DFT results

| crystal | symmetry | system | functional | remark | result |
|---|---|---|---|---|---|
| anatase TiO$_2$ | I4$_1$/amd, #141 | yttrium–yttrium complex (YTi–YTi), charge -1, spin 1/2, about C1 symmetry, nucleus: O with 3 Ti at 1.91 to 1.99 Å, 2.6 Å from the atom with the most spin | HSE06 hybrid DFT | - | isotropic ¹⁷O HFCC -12.9 MHz; ¹⁷O dipolar hyperfine coupling T (A∥ = a$_{iso}$ + 2T) -7.94 MHz; net spin within the atom's Voronoi cell 0.045 electrons; s-projected spin magnetization within the atom's PAW sphere 0.002 electrons; site-projected net spin of p character (PAW sphere) 0.040 electrons |
| m-HfO$_2$ | - | silver-for-hafnium substitution (AgHf), charge +2, spin 1/2, about C1 symmetry, nucleus: O with 1 Ag at 2.07 Å and 3 Hf at 2.17 to 2.36 Å, 2.71 Å from the atom with the most spin | DD-PBE0 on HSE06 geometries | - | isotropic ¹⁷O HFCC -5.06 MHz; ¹⁷O dipolar hyperfine coupling T (A∥ = a$_{iso}$ + 2T) -5.33 MHz; ¹⁷O quadrupolar coupling constant C$_Q$ -7.54 MHz; net spin within the atom's Voronoi cell 0.033 electrons |
| ZrHfO$_4$ | Pc, #7 | platinum-for-hafnium substitution (PtHf), polar orthorhombic phase, Hf and Zr in alternate (001) planes, charge +1, spin 1/2, about C1 symmetry, nucleus: O with 1 Pt at 1.97 Å and 2 Zr at 2.06 to 2.22 Å, 2.91 Å from the atom with the most spin | r2SCAN on HSE06 geometries | in a test radical the isotropic part was over 25% off the all-electron value | isotropic ¹⁷O HFCC -10.0 MHz; ¹⁷O dipolar hyperfine coupling T (A∥ = a$_{iso}$ + 2T) -7.99 MHz |
| rutile GeO$_2$ | P4$_2$/mnm, #136 | ruthenium-for-germanium substitution (RuGe), charge +1, spin 3/2, about D2h symmetry, nucleus: O with 3 Ge at 1.88 to 1.91 Å, 3.45 Å from the atom with the most spin, mean of 4 alike | PBEsol on HSE06 geometries | not a gapped ground state in this method | isotropic ¹⁷O HFCC -3.04 MHz; ¹⁷O dipolar hyperfine coupling T (A∥ = a$_{iso}$ + 2T) -0.80 MHz; ¹⁷O quadrupolar coupling constant C$_Q$ 7.95 MHz; net spin within the atom's Voronoi cell 0.019 electrons |
| quartz (SiO$_2$) | P3$_2$21, #154 | sodium–boron complex (Na$_\text{i}$–B$_\text{Si}$), charge -1, spin 1/2, about C1 symmetry, nucleus: O with 2 Si at 1.60 to 1.72 Å and 1 Na at 2.16 Å, 1.72 Å from the atom with the most spin | HSE06 hybrid DFT | this charge is never the stable one | isotropic ¹⁷O HFCC -17.9 MHz; ¹⁷O dipolar hyperfine coupling T (A∥ = a$_{iso}$ + 2T) -1.22 MHz; ¹⁷O quadrupolar coupling constant C$_Q$ -5.67 MHz; EFG asymmetry parameter η 0.21; net spin within the atom's Voronoi cell 0.011 electrons; s-projected spin magnetization within the atom's PAW sphere 0.002 electrons |
| m-ZrO$_2$ | - | titanium–calcium complex (TiZr–CaZr), charge -1, spin 1/2, about C1 symmetry, nucleus: O with 3 Zr at 2.05 to 2.18 Å, 2.76 Å from the atom with the most spin | r2SCAN on HSE06 geometries | this charge is never the stable one; in a test radical the isotropic part was over 25% off the all-electron value | isotropic ¹⁷O HFCC -3.62 MHz; ¹⁷O dipolar hyperfine coupling T (A∥ = a$_{iso}$ + 2T) -3.76 MHz |
| MgO | - | sodium–nitrogen complex (NaMg–NO), charge +3, spin 1/2, about C1 symmetry, nucleus: O with 5 Mg at 2.02 to 2.14 Å and 1 Na at 2.27 Å, 2.47 Å from the atom with the most spin | HSE06 hybrid DFT | - | isotropic ¹⁷O HFCC -13.6 MHz; ¹⁷O dipolar hyperfine coupling T (A∥ = a$_{iso}$ + 2T) -11.6 MHz; ¹⁷O quadrupolar coupling constant C$_Q$ 1.22 MHz; EFG asymmetry parameter η 0.52; net spin within the atom's Voronoi cell 0.067 electrons; s-projected spin magnetization within the atom's PAW sphere 0.002 electrons |
| rutile SnO2 | P42/mnm | Ir on Sn's site, charge +2, spin 1/2, about D2h symmetry, nucleus: O with 1 Ir at 1.95 Å and 2 Sn at 2.11 to 2.16 Å, 1.95 Å from the atom with the most spin, mean of 4 alike | DD-PBE0 on HSE06 geometries | - | isotropic ¹⁷O HFCC -10.8 MHz; ¹⁷O dipolar hyperfine coupling T (A∥ = a$_{iso}$ + 2T) -18.6 MHz; ¹⁷O quadrupolar coupling constant C$_Q$ -5.02 MHz; net spin within the atom's Voronoi cell 0.109 electrons |
| α-Al2O3 | R-3c | Sc on Al's site, charge -1, spin 1/2, about C1 symmetry, nucleus: O with 4 Al at 1.85 to 1.97 Å, 3.32 Å from the atom with the most spin, mean of 2 alike | r2SCAN on HSE06 geometries | in a test radical the isotropic part was over 25% off the all-electron value | isotropic ¹⁷O HFCC -27.4 MHz; ¹⁷O dipolar hyperfine coupling T (A∥ = a$_{iso}$ + 2T) -1.33 MHz |
| bixbyite Y$_2$O$_3$ | - | chlorine-for-oxygen substitution (ClO), charge -1, spin 1, about C1 symmetry, nucleus: O with 4 Y at 2.23 to 2.28 Å, 6.76 Å from the atom with the most spin | PBEsol on HSE06 geometries | - | isotropic ¹⁷O HFCC -6.92 MHz; ¹⁷O dipolar hyperfine coupling T (A∥ = a$_{iso}$ + 2T) -1.61 MHz; ¹⁷O quadrupolar coupling constant C$_Q$ -0.79 MHz; net spin within the atom's Voronoi cell 0.062 electrons |
| antiferrodistortive TiSrO$_3$ | - | osmium-for-titanium substitution (OsTi), charge +1, spin 3/2, about C1 symmetry, nucleus: O with 1 Os at 1.95 Å, 1 Ti at 2.00 Å and 2 Sr at 2.69 to 2.78 Å, 1.95 Å from the atom with the most spin | r2SCAN on HSE06 geometries | some of the distortion may be the host's own; in a test radical the isotropic part was over 25% off the all-electron value | isotropic ¹⁷O HFCC -4.93 MHz; ¹⁷O dipolar hyperfine coupling T (A∥ = a$_{iso}$ + 2T) 3.26 MHz |
| hexagonal La$_2$O$_3$ | P$\bar{3}$m1, #164 | strontium–aluminum complex (SrLa–AlLa), charge 0, spin 1/2, about C1 symmetry, nucleus: O with 4 La at 2.38 to 2.47 Å, 2.91 Å from the atom with the most spin | HSE06 hybrid DFT | a lower, rearranged state exists | isotropic ¹⁷O HFCC -4.11 MHz; ¹⁷O dipolar hyperfine coupling T (A∥ = a$_{iso}$ + 2T) -5.48 MHz; ¹⁷O quadrupolar coupling constant C$_Q$ -0.86 MHz; EFG asymmetry parameter η 0.10; net spin within the atom's Voronoi cell 0.030 electrons; s-projected spin magnetization within the atom's PAW sphere 0.001 electrons |